Calculated properties

| formula | space group | theory | result |
|---|---|---|---|
| Ti9InAl2 | P4/mmm | r2SCAN meta-GGA | per-atom electron population of the occupied Ti(3d) states 2.9; occupied Ti 3d band center relative to the Fermi level -1.26 eV; per-atom electron population of the occupied In(5s) states 1.2; occupied In 5s band center relative to the Fermi level -6.51 eV; per-atom electron population of the occupied In(5p) states 2.7; occupied In 5p band center relative to the Fermi level -2.60 eV |
| Y$_{6}$La$_{5}$Ca | C2/m | r2SCAN meta-GGA | per-atom electron population of the occupied La(5d) states 2.5; occupied La 5d band center relative to the Fermi level -1.01 eV; per-atom electron population of the occupied La(4f) states 0.1; occupied La 4f band center relative to the Fermi level -0.66 eV; per-atom electron population of the occupied Y(4d) states 1.9; occupied Y 4d band center relative to the Fermi level -0.95 eV |
| RhNi$_{2}$Mg$_{6}$ | Immm | r2SCAN meta-GGA | per-atom electron population of the occupied Ni(3d) states 9.1; occupied Ni 3d band center relative to the Fermi level -1.69 eV; per-atom electron population of the occupied Rh(4d) states 9.0; occupied Rh 4d band center relative to the Fermi level -2.01 eV |
| GaCuTa$_{4}$C$_{2}$ | P$\bar{6}$m2 | r2SCAN meta-GGA | per-atom electron population of the occupied Ta(5d) states 3.9; occupied Ta 5d band center relative to the Fermi level -3.58 eV; per-atom electron population of the occupied Cu(3d) states 9.6; occupied Cu 3d band center relative to the Fermi level -3.31 eV; per-atom electron population of the occupied Ga(4s) states 1.1; occupied Ga 4s band center relative to the Fermi level -7.02 eV |
| Pt$_{4}$Rh$_{7}$Ru | P$\bar{3}$m1 | r2SCAN meta-GGA | per-atom electron population of the occupied Ru(4d) states 7.1; occupied Ru 4d band center relative to the Fermi level -3.23 eV; per-atom electron population of the occupied Rh(4d) states 8.1; occupied Rh 4d band center relative to the Fermi level -3.01 eV; per-atom electron population of the occupied Pt(5d) states 8.9; occupied Pt 5d band center relative to the Fermi level -3.84 eV |
| C14H8N2 | C2/c | r2SCAN+rVV10 | per-atom electron population of the occupied C(2p) states 2.8; mean energy of the filled carbon 2p states measured from the valence band edge -4.71 eV; per-atom electron population of the occupied H(1s) states 0.7; mean energy of the filled hydrogen 1s states measured from the valence band edge -5.65 eV; per-atom electron population of the occupied N(2p) states 3.5; mean energy of the filled nitrogen 2p states measured from the valence band edge -3.18 eV |
| In$_{7}$AuBa$_{2}$ | P4mm | r2SCAN meta-GGA | per-atom electron population of the occupied Ba(5p) states 6.0; occupied Ba 5p band center relative to the Fermi level -14.03 eV; per-atom electron population of the occupied Au(5d) states 9.6; occupied Au 5d band center relative to the Fermi level -4.71 eV; per-atom electron population of the occupied In(5s) states 1.2; occupied In 5s band center relative to the Fermi level -5.50 eV |
| LiRaYO3 | Cmcm | r2SCAN meta-GGA | per-atom electron population of the occupied Y(4d) states 1.3; mean energy of the filled yttrium 4d states measured from the valence band edge -1.78 eV; per-atom electron population of the occupied O(2p) states 5.2; mean energy of the filled oxygen 2p states measured from the valence band edge -1.21 eV |
| YAu2Bi | Fm-3m | r2SCAN meta-GGA | per-atom electron population of the occupied Bi(6p) states 3.5; occupied Bi 6p band center relative to the Fermi level -3.73 eV |
| C$_{2}$H$_{2}$N$_{4}$O$_{12}$ | P2$_{1}$/c | r2SCAN+rVV10 | per-atom electron population of the occupied C(2p) states 2.3; mean energy of the filled carbon 2p states measured from the valence band edge -5.86 eV; per-atom electron population of the occupied H(1s) states 0.7; mean energy of the filled hydrogen 1s states measured from the valence band edge -5.08 eV; per-atom electron population of the occupied N(2p) states 2.0; mean energy of the filled nitrogen 2p states measured from the valence band edge -7.45 eV |
| Ga$_{5}$Mn$_{2}$V | I4/mmm | r2SCAN meta-GGA | per-atom electron population of the occupied V(3d) states 4.0; occupied V 3d band center relative to the Fermi level -1.47 eV; per-atom electron population of the occupied Mn(3d) states 5.8; occupied Mn 3d band center relative to the Fermi level -2.57 eV; per-atom electron population of the occupied Ga(4s) states 1.1; occupied Ga 4s band center relative to the Fermi level -7.07 eV |
| Tl3YSb2Se6 | C2/m | r2SCAN+rVV10 | per-atom electron population of the occupied Tl(6s) states 1.9; mean energy of the filled thallium 6s states measured from the valence band edge -4.72 eV; per-atom electron population of the occupied Tl(6p) states 1.0; per-atom electron population of the occupied Y(4d) states 1.8; per-atom electron population of the occupied Sb(5s) states 1.9; mean energy of the filled antimony 5s states measured from the valence band edge -8.16 eV |
| CaCu5-type lanthanum pentanickel | - | r2SCAN meta-GGA | per-atom electron population of the occupied La(5d) states 2.5; occupied La 5d band center relative to the Fermi level -2.92 eV; per-atom electron population of the occupied La(4f) states 0.3; occupied La 4f band center relative to the Fermi level -1.85 eV; per-atom electron population of the occupied Ni(3d) states 8.8; occupied Ni 3d band center relative to the Fermi level -1.90 eV |
| IrLa | Pnma | r2SCAN meta-GGA | per-atom electron population of the occupied La(5d) states 2.1; occupied La 5d band center relative to the Fermi level -2.24 eV; per-atom electron population of the occupied La(4f) states 0.2; occupied La 4f band center relative to the Fermi level -1.49 eV; per-atom electron population of the occupied Ir(5d) states 8.1; occupied Ir 5d band center relative to the Fermi level -1.95 eV |
| AlI3 | P21/c | r2SCAN+rVV10 | per-atom electron population of the occupied Al(3p) states 1.7; per-atom electron population of the occupied I(5p) states 5.2; mean energy of the filled iodine 5p states measured from the valence band edge -1.55 eV |
| In$_{2}$ScLa$_{2}$ | C2/m | r2SCAN meta-GGA | per-atom electron population of the occupied La(5d) states 2.0; occupied La 5d band center relative to the Fermi level -1.12 eV; per-atom electron population of the occupied La(4f) states 0.1; occupied La 4f band center relative to the Fermi level -0.69 eV; per-atom electron population of the occupied Sc(3d) states 1.6; occupied Sc 3d band center relative to the Fermi level -0.90 eV |